TiN(100) (clean surface), H2 adsorbed on a full inhibitor layer of butanal (bound by butanal → C4H7O* + ½ H2; 5.6 per nm²), surface cell area 1.78 nm² by RPBE//r²SCAN+rVV10 (remark: r2SCAN+rVV10 missed its lab check on layers' densities and losses) => adsorption energy of the intact molecule, negative when bound 0.39 eV
bare Mo(110), MoCl5 adsorbed on a full inhibitor layer of butyltrihydroxysilane (bound by Si(nBu)(OH)3 → SiC4H11O3* + ½ H2; 5.2 per nm²), less one molecule per cell,, 1.54 nm² cell by r²SCAN+rVV10 (remark: not checked against measurements; includes a rearrangement of the surface; the adsorbed precursor is ionized, so this holds only at about one per cell; the reference layer relaxed to a lower form) => adsorption energy of the intact molecule, negative when bound -2.05 eV
amorphous SiO2 with 4.1 OH per nm², H2 adsorbed on a full inhibitor layer of butyltrihydroxysilane (bound by Si(nBu)(OH)3 + H* → SiC4H11O2* + H2O; 2.8 per nm²), 1.45 nm² cell by optB88-vdW//r²SCAN+rVV10 (remark: r2SCAN+rVV10 missed its lab check on layers' densities and losses; one patch of a glass that a learned potential made; the slab has a lower form) => adsorption energy of the intact molecule, negative when bound -0.13 eV
bare Cu(111), Si2Cl6 adsorbed on a full inhibitor layer of aniline (bound by aniline → C6H6N* + ½ H2; 5.4 per nm²), 1.48 nm² cell by r²SCAN+rVV10 (remark: not checked against measurements) => adsorption energy of the intact molecule, negative when bound -0.34 eV
hydroxylated monoclinic ZrO2(-111), with 4.5 bridging OH per nm², carrying the product of Mo(C6H6)2 → Mo(C6H6)* + C6H6, H2 adsorbed, surface cell area 1.33 nm² by rev-vdW-DF2//r²SCAN+rVV10 (remark: not checked against measurements; the precursor's own reaction is doubtful) => adsorption energy of the intact molecule, negative when bound -0.10 eV
amorphous HfO<sub>2</sub> surface with an OH density of 6.7 nm⁻², HfCl4 adsorbed on a full inhibitor layer of butanoic acid (bound by nPrCOOH + OH* → C4H7O2* + H2O; 5.0 per nm²), surface cell area 1.19 nm² by HSE06-D3(BJ)//r²SCAN+rVV10 (remark: not checked against measurements; one patch of a glass that a learned potential made) => adsorption energy of the intact molecule, negative when bound -0.55 eV
W (110), bare, W(CO)6 adsorbed on a full inhibitor layer of (dimethylamino)trimethylsilane (bound by SiMe3(NMe2) → SiC5H14N* + ½ H2; 2.0 per nm²), surface cell area 1.48 nm² by optB88-vdW//r²SCAN+rVV10 (remark: not checked against measurements) => adsorption energy of the intact molecule, negative when bound -0.62 eV
bare Ru(0001), TiI4 adsorbed on a full inhibitor layer of butanethiol (bound by BuSH → C4H9S* + ½ H2; 5.7 per nm²), less one molecule per cell,, 1.57 nm² cell by r²SCAN+rVV10 (remark: not checked against measurements; the adsorbed precursor is ionized, so this holds only at about one per cell) => adsorption energy of the intact molecule, negative when bound -1.19 eV
OH-terminated a-MoO<sub>3</sub> (4.1 OH/nm²) as a model for molybdenum native oxide, MoCl5 adsorbed on a full inhibitor layer of bis(dimethylamino)dimethylsilane (bound by SiMe2(NMe2)2 + H* → SiC4H12N* + C2H7N; 2.0 per nm²), less one molecule per cell,, surface cell area 1.46 nm² by r²SCAN+rVV10 (remark: not checked against measurements; it binds more strongly between the inhibitors; one patch of a glass that a learned potential made) => adsorption energy of the intact molecule, negative when bound -1.45 eV
amorphous Al2O3 with 7.2 OH per nm², carrying the product of O-H* + RuCpEt(CO)2 → O-RuEt(CO)2* + CpH, H2 adsorbed, surface cell area 1.11 nm² by HSE06-D3(BJ)//r²SCAN+rVV10 (remark: not checked against measurements; one patch of a glass that a learned potential made; the precursor's own reaction is doubtful; the slab has a lower form) => adsorption energy of the intact molecule, negative when bound -0.07 eV
β-Si3N4(0001) with 6.0 OH and 6.0 NH per nm², carrying the product of O-H* + Ru(acac)2(CO)2 → O-Ru(acac)(CO)2* + Hacac, H2 adsorbed, 1.50 nm² cell by r²SCAN+rVV10 (remark: not checked against measurements; the precursor's own reaction is doubtful; the slab has a lower form) => adsorption energy of the intact molecule, negative when bound -0.39 eV
bare CoSi2(111), ending in a Si-Co-Si trilayer, tetrakis(dimethylamido)hafnium adsorbed on a full inhibitor layer of (dimethylamino)trimethylsilane (bound by SiMe3(NMe2) → SiC5H14N* + H*; 2.7 per nm²), 1.10 nm² cell by optB88-vdW//r²SCAN+rVV10 (remark: not checked against measurements) => adsorption energy of the intact molecule, negative when bound -0.99 eV